| Compound | Symmetry | Case | Method | Remark | Result | lab value |
|---|---|---|---|---|---|---|
| Ca₄TeSF₄ | Cmmm | +2.4% strain applied along the [010] axis | r²SCAN | - | photon energy at which the absorption coefficient reaches 10 μm⁻¹ 3.623 eV; reflectance (589 nm) 13.70 %; refractive index at 589 nm 2.175; 589 nm extinction coefficient 0.000; refractive index at 193 nm 1.732; 193 nm extinction coefficient 1.833 | - |
| scrutinyite-type SnO₂ | - | - | LAK | - | photon energy at which the absorption coefficient reaches 10 μm⁻¹ 4.533 eV; reflectance (589 nm) 10.61 %; refractive index at 589 nm 1.966; 589 nm extinction coefficient 0.000; refractive index at 193 nm 2.169; 193 nm extinction coefficient 0.437 | SnO2 (P42/mnm): refractive index = 2.09 (at 589 nm) |
| CuCd₂InS₄ | Cm | - | HSE | - | photon energy at which the absorption coefficient reaches 10 μm⁻¹ 3.177 eV; reflectance (589 nm) 19.41 %; refractive index at 589 nm 2.541; 589 nm extinction coefficient 0.272; refractive index at 193 nm 2.627; 193 nm extinction coefficient 1.556 | - |
| SrCu₂O₄ | I4₁/a | - | HSE03 | - | photon energy at which the absorption coefficient reaches 10 μm⁻¹ 2.284 eV; reflectance (589 nm) 28.81 %; refractive index at 589 nm 3.311; 589 nm extinction coefficient 0.139; refractive index at 193 nm 1.308; 193 nm extinction coefficient 0.710 | - |
| Ti₂Si₂CrC₅ | P3m1 | - | r²SCAN | - | photon energy at which the absorption coefficient reaches 10 μm⁻¹ 0.623 eV; reflectance (589 nm) 34.96 %; refractive index at 589 nm 3.526; 589 nm extinction coefficient 1.096; refractive index at 193 nm 1.810; 193 nm extinction coefficient 1.829 | - |
| Sc2MnTeO8 | Cmmm | spins alternating (001) planes | TPSSh | - | photon energy at which the absorption coefficient reaches 10 μm⁻¹ 3.308 eV; reflectance (589 nm) 16.33 %; refractive index at 589 nm 2.357; 589 nm extinction coefficient 0.001; refractive index at 193 nm 2.065; 193 nm extinction coefficient 0.855 | - |
| Ga₂Al₃P₅ | Cm | - | HSE | - | photon energy at which the absorption coefficient reaches 10 μm⁻¹ 3.839 eV; reflectance (589 nm) 24.99 %; refractive index at 589 nm 2.999; 589 nm extinction coefficient 0.000; refractive index at 193 nm 2.272; 193 nm extinction coefficient 3.083 | - |
| FrKScAgCl6 | F-43m | - | GGA-PBEsol | - | photon energy at which the absorption coefficient reaches 10 μm⁻¹ 3.959 eV; reflectance (589 nm) 12.10 %; refractive index at 589 nm 2.067; 589 nm extinction coefficient 0.000; refractive index at 193 nm 2.000; 193 nm extinction coefficient 0.464 | - |
| Rb₂PbCd₂Se₄ | C2/m | at 2 gigapascals | r²SCAN | - | photon energy at which the absorption coefficient reaches 10 μm⁻¹ 2.897 eV; reflectance (589 nm) 23.38 %; refractive index at 589 nm 2.872; 589 nm extinction coefficient 0.006; refractive index at 193 nm 1.769; 193 nm extinction coefficient 1.756 | - |
| RaPtCl₆ | R3̄m | under biaxial strain of -0.75% in the (0001) plane | SG4 | - | photon energy at which the absorption coefficient reaches 10 μm⁻¹ 2.392 eV; reflectance (589 nm) 21.99 %; refractive index at 589 nm 2.756; 589 nm extinction coefficient 0.154; refractive index at 193 nm 1.798; 193 nm extinction coefficient 0.344 | - |
| CdZn3O4 | P-4m2 | - | PBE0 | - | photon energy at which the absorption coefficient reaches 10 μm⁻¹ 2.658 eV; reflectance (589 nm) 12.76 %; refractive index at 589 nm 2.111; 589 nm extinction coefficient 0.000; refractive index at 193 nm 1.844; 193 nm extinction coefficient 0.388 | - |
| MgLi₂SiS₄ | C2 | - | r²SCAN | - | photon energy at which the absorption coefficient reaches 10 μm⁻¹ 4.786 eV; reflectance (589 nm) 13.25 %; refractive index at 589 nm 2.145; 589 nm extinction coefficient 0.000; refractive index at 193 nm 2.519; 193 nm extinction coefficient 1.482 | - |
| Pb₃S₄ | Pbam | - | r²SCAN | - | photon energy at which the absorption coefficient reaches 10 μm⁻¹ 1.466 eV; reflectance (589 nm) 31.06 %; refractive index at 589 nm 3.093; 589 nm extinction coefficient 1.093; refractive index at 193 nm 1.344; 193 nm extinction coefficient 1.818 | - |
| CaSbO₃ | R3̄ | - | PBE0 | - | photon energy at which the absorption coefficient reaches 10 μm⁻¹ 3.854 eV; reflectance (589 nm) 13.78 %; refractive index at 589 nm 2.180; 589 nm extinction coefficient 0.000; refractive index at 193 nm 2.410; 193 nm extinction coefficient 0.638 | - |
| Sr3GeO | Pnma | at 2 GPa | HSE | doubtful: the k-mesh, or the interpolation on it, may be too coarse | photon energy at which the absorption coefficient reaches 10 μm⁻¹ 1.128 eV; reflectance (589 nm) 34.46 %; refractive index at 589 nm 3.538; 589 nm extinction coefficient 0.999 | - |
| Sn₃HfS₃Se₅ | P3m1 | ε_biax = +2% in the (0001) plane, all other strains zero | HSE | - | photon energy at which the absorption coefficient reaches 10 μm⁻¹ 2.334 eV; reflectance (589 nm) 30.83 %; refractive index at 589 nm 3.485; 589 nm extinction coefficient 0.195; refractive index at 193 nm 2.382; 193 nm extinction coefficient 2.257 | - |